Calculated properties

Compound, Symmetry, System, Functional, Result, measured
zincblende magnesium monosulfide, -, -, r²SCAN+rVV10, formation energy -1.6 eV per atom, MgS (Fm-3m): formation enthalpy -84.39 kcal/mol (298 K)
C12N2Br2F8, "P2_1/c, monoclinic", (10-2) face, r²SCAN+D4, surface energy 0.2 J/m², -